{"compound": "PbSiGe2", "space_group": "C2/m", "method": "r²SCAN", "min. optical phonon freq. at Γ (imag. as negative) [cm⁻¹]": 33.90}
{"compound": "BaSO3", "space_group": "P21/m", "system": "on the lattice of BaSeO3", "method": "HSE06", "calculated direct gap Eg,dir [eV]": 5.931}